First-principles data

Within r2SCAN+rVV10, the band of the bend of CH bonded to two C and Hf (the 6th highest in wavenumber of 6 such; 3 modes per cell) at the reacting site before the step O-H* + (O)2Hf(C5H5)(NMe2)* → (O)3Hf(C5H5)* + HNMe2 (earlier: HfCp(NMe2)3 binds at O-H and loses NMe2 as HNMe2, then the grafted group loses NMe2 as HNMe2 to another O-H) on a-SiO2 with 4.1 surface OH sites per nm² (slab model with a cell area of 1.5 nm²) (remark: not checked against measurements; one small patch, and a learned potential made the glass) is found to have an I_IR per cell (E ⊥ surface) of 130 km/mol.
Within rev-vdW-DF2, the band of the N-H stretch of weakly hydrogen-bonded NH2 bonded to Hf and Si (the higher in wavenumber of 2 such; one mode per cell) at the reacting site after the step N-H* + HfBr4 → N-HfBr3* + HBr on β-Si3N4(0001) with surface densities of 6.0 nm⁻² for NH2 and 6.0 nm⁻² for NH (slab model with a cell area of 1.5 nm²) (remark: not checked against measurements; the product may have lower forms) is found to have an I_IR per cell (E ⊥ surface) of 5.3 km/mol.
Within rev-vdW-DF2, the band of the rock of PH2 bonded to Si (one mode per cell) at the reacting site after the step PH3(g) → PH2* + H* (at the two atoms of one dimer (bare Si and bare C)) on clean Si(001)-(2×1) surface (slab model with a cell area of 2.4 nm²) (remark: not checked against measurements; the product may have lower forms) is found to have an I_IR per cell (E ⊥ surface) of 0.2 km/mol.